Computed values

We ran DFT (PBEsol) on a neutral Y-on-Mn antisite in Y3Mn2Ge7 in P2/m (24-atom cell) and found that its N(E) within ~0.4 eV of EF is 0.524 states/eV per atom, its spin polarization near the Fermi level is -4.45 %, its net spin magnetisation per cell is 1.671 μ_B and its largest local magnetic moment (spin contribution) is 1.625 μ_B.
We ran DFT (r2SCAN) on Cr3GeC in No. 63 and found that its N(E) within ~0.4 eV of EF is 0.586 states/eV per atom, its spin polarization near the Fermi level is 12.86 % and its largest local magnetic moment (spin contribution) is 1.649 μ_B.